DFT results

r²SCAN+rVV10 run on r-BS (R-3m), (0001) surface finished: surface energy σ = 0.15 J/m^2
DFT (r2SCAN) run on CdSiAsP (I212121) finished: optical dielectric constant calculated with r2SCAN = 10.41